First-principles data

At the HSE06 level, K$_{2}$CaH$_{3}$F (Immm, no. 71) (-0.5% isotropic strain within the (001) plane) shows a first-shell H bond distance (max.) of 2.298 Å and a (001) out-of-plane strain of 0.275 %.

According to PET-OMAD-S (machine-learned potential), HfWB2 (Amm2) has an enthalpy of formation of -0.70 eV/atom.